Q: What does DFT-HSE06 give for a neutral B vacancy in Ti2Ir6B (space group Fm-3m) (36-atom cell)?
A: The D(E) averaged from about 0.4 eV below to about 0.4 eV above E_F is 0.252 states/eV per atom.

Q: What does vdW-DF-cx give for a substitutional Cr dopant (12-fold site) in W (space group Pm-3n) (1 in every 32 substituted)?
A: The D(E) averaged from about 0.4 eV below to about 0.4 eV above E_F is 0.466 states/eV per atom.

Task: estimate the DFT-HSE06 result for Co₆Pd₂FeNi (space group Amm2).
Answer: D(E) averaged from about 0.4 eV below to about 0.4 eV above E_F 0.339 states/eV per atom, spin polarisation in the vicinity of the Fermi level -37.60 % and maximum atom-resolved spin moment 3.388 Bohr magnetons

Task: estimate the SOGGA result for SrAuAs (space group P-6m2).
Answer: D(E) averaged from about 0.4 eV below to about 0.4 eV above E_F 0.180 states/eV per atom

Task: estimate the optB88-vdW result for a Cd atom occupying a Pd lattice site (5-fold site) in La₂Pd₃TiGe₄ (space group C222) (1 in every 9 substituted).
Answer: D(E) averaged from about 0.4 eV below to about 0.4 eV above E_F 0.491 states/eV per atom

Q: What does DFT-r2SCAN give for a neutral Rh vacancy (site 2 of 3) in La2HfRh4Ge3 (space group P-4m2) (30-atom cell)?
A: The D(E) averaged from about 0.4 eV below to about 0.4 eV above E_F is 0.589 states/eV per atom.

Task: estimate the HSE12 result for a neutral N interstitial defect in Mg₂Rh (space group Cmcm) (36-atom host supercell).
Answer: D(E) averaged from about 0.4 eV below to about 0.4 eV above E_F 0.208 states/eV per atom

Q: What does DFT-HSE06 give for Mg₃IrAu₂ (space group P4/mmm)?
A: The D(E) averaged from about 0.4 eV below to about 0.4 eV above E_F is 0.231 states/eV per atom.

Task: estimate the DFT-PBEsol result for CaNi₃O₄ (space group Pm-3n).
Answer: D(E) averaged from about 0.4 eV below to about 0.4 eV above E_F 0.376 states/eV per atom

Task: estimate the DFT (LDA) result for a neutral Fe vacancy in FeRh2Al3 (space group P4/mmm) (24-atom cell).
Answer: D(E) averaged from about 0.4 eV below to about 0.4 eV above E_F 0.428 states/eV per atom

Q: What does MS-B86bl give for HfSc7As4 (space group I-42m) (remark: doubtful)?
A: The D(E) averaged from about 0.4 eV below to about 0.4 eV above E_F is 0.725 states/eV per atom and the ΔH_mix relative to Sc₂As (P4/nmm) and Hf₂As (P4/nmm) is 0.420 meV per atom.

Q: What does r2SCAN+D3(BJ) give for neutral Zr on the Nb site in Zr₂TiNbN₄ (space group P-6m2) (72-atom host supercell)?
A: The D(E) averaged from about 0.4 eV below to about 0.4 eV above E_F is 0.353 states/eV per atom.

Q: What does DFT-HSE06 give for a neutral H interstitial in Ru (space group R-3m) (36-atom cell)?
A: The D(E) averaged from about 0.4 eV below to about 0.4 eV above E_F is 0.679 states/eV per atom.

Q: What does BLYP give for HfSb₂ (space group P4/nmm) (remark: doubtful)?
A: The D(E) averaged from about 0.4 eV below to about 0.4 eV above E_F is 0.355 states/eV per atom.

Task: estimate the DFT-r2SCAN result for a neutral Pt vacancy (site 3 of 5) in MoCrPt₁₄ (space group P4/mmm) (32-atom host supercell).
Answer: D(E) averaged from about 0.4 eV below to about 0.4 eV above E_F 1.125 states/eV per atom, spin polarisation in the vicinity of the Fermi level 12.02 % and maximum atom-resolved spin moment 3.213 Bohr magnetons

Task: estimate the mBEEF result for Y4Ni4Ga (space group C2/m).
Answer: D(E) averaged from about 0.4 eV below to about 0.4 eV above E_F 0.805 states/eV per atom

Q: What does r2SCAN+SOC give for a Pb atom occupying a Bi lattice site (3-fold site) in Bi₄As₃ (space group R-3m) (1 in every 16 substituted)?
A: The D(E) averaged from about 0.4 eV below to about 0.4 eV above E_F is 0.483 states/eV per atom.

Q: What does GFN1-xTB (tight binding) give for NbSi₇C₈ (space group P-4m2)?
A: The D(E) averaged from about 0.4 eV below to about 0.4 eV above E_F is 0.341 states/eV per atom.

Task: estimate the BEEF-vdW result for Ti₂Nb₄CN₅ (space group P1).
Answer: D(E) averaged from about 0.4 eV below to about 0.4 eV above E_F 0.446 states/eV per atom

Q: What does DFT-PBEsol give for a Mo atom occupying a W lattice site in WAlO₄ (space group Cmmm) (1 in every 4 substituted) (remark: doubtful: the cell's symmetry or starting geometry may have kept it from a lower structure)?
A: The D(E) averaged from about 0.4 eV below to about 0.4 eV above E_F is 0.219 states/eV per atom.

Q: What does DFT-PBEsol give for a Cu atom occupying a Rh lattice site in Mg₃Rh₃In (space group R-3m) (1 in every 12 substituted)?
A: The D(E) averaged from about 0.4 eV below to about 0.4 eV above E_F is 0.298 states/eV per atom.

Task: estimate the DFT-PBEsol result for a neutral Bi interstitial in CaLa2Bi9 (space group P4/mmm) (24-atom cell) (remark: doubtful).
Answer: D(E) averaged from about 0.4 eV below to about 0.4 eV above E_F 0.462 states/eV per atom

Q: What does DFT-HSE06 give for InGeGaTe₃ (space group Fmm2)?
A: The D(E) averaged from about 0.4 eV below to about 0.4 eV above E_F is 0.288 states/eV per atom.

Task: estimate the r2SCAN+D3(BJ) result for S substituting for Te (site 3 of 3) in In2Sb2Se3Te3 (space group P1) (1 in 9) (remark: doubtful: the cells may differ in a second way, such as a distortion that only some of them made, so their differences needn't come from the stated change).
Answer: D(E) averaged from about 0.4 eV below to about 0.4 eV above E_F 0.125 states/eV per atom

Q: What does DFT-r2SCAN give for a neutral Co vacancy (site 2 of 4) in TiTaIr2Co4 (space group Pmm2) (32-atom cell)?
A: The D(E) averaged from about 0.4 eV below to about 0.4 eV above E_F is 0.702 states/eV per atom, the spin polarisation in the vicinity of the Fermi level is -55.13 %, the total spin magnetic moment of the cell is 15.99 Bohr magnetons and the maximum atom-resolved spin moment is 1.351 Bohr magnetons.

Task: estimate the DFT-PBEsol result for BaNbP₂O₈ (space group P-3m1).
Answer: D(E) averaged from about 0.4 eV below to about 0.4 eV above E_F 0.371 states/eV per atom

Task: estimate the r2SCAN+rVV10 result for a Sn atom occupying a Pd lattice site in TaPd₂ (space group Immm) (1 in every 18 substituted).
Answer: D(E) averaged from about 0.4 eV below to about 0.4 eV above E_F 0.502 states/eV per atom

Task: estimate the DFT-PBEsol result for a neutral Mg vacancy (11-fold site) in BaMg6Zn4 (space group P-6m2) (33-atom cell).
Answer: D(E) averaged from about 0.4 eV below to about 0.4 eV above E_F 0.455 states/eV per atom

Task: estimate the DFT-r2SCAN result for CaIrFeGe₂ (space group I-4m2).
Answer: D(E) averaged from about 0.4 eV below to about 0.4 eV above E_F 0.549 states/eV per atom, spin polarisation in the vicinity of the Fermi level -12.90 % and maximum atom-resolved spin moment 2.803 Bohr magnetons

Q: What does DFT-HSE06 give for a Sn atom occupying an Al lattice site (15-fold site) in Ir₂Al₈Ge (space group C2/m) (x_Sn = 12.5%)?
A: The D(E) averaged from about 0.4 eV below to about 0.4 eV above E_F is 0.157 states/eV per atom.

Q: What does DFT-PBEsol give for a neutral Hf vacancy in HfNb₂WN₂ (space group P4mm) (24-atom host supercell)?
A: The D(E) averaged from about 0.4 eV below to about 0.4 eV above E_F is 0.619 states/eV per atom.

Q: What does DFT (LDA) give for an I atom occupying a S lattice site (site 2 of 2) in ZrPt₂S₂Te₄ (space group P3m1) (1 in every 8 substituted)?
A: The D(E) averaged from about 0.4 eV below to about 0.4 eV above E_F is 0.429 states/eV per atom.